compound  case  functional  remark  result
C on Si's site with added F near the interface of nitrided SiO2 on the polar faces of 4H-SiC  interface 1 of nitrided SiO2 on Si-face 4H-SiC (0001), 0.7 Å into the 4H-SiC  HSE  one site in one model  net magnetic moment (spin only) in charge state -1 0.00 μ_B
defect complex V_O + 2 F near the heterointerface of an amorphous HfO2 film on amorphous SiO2  at a depth of 2.0 Å in amorphous HfO2 from interface 1  HSE  one site in one model  net magnetic moment (spin only) in charge state 0 0.00 μ_B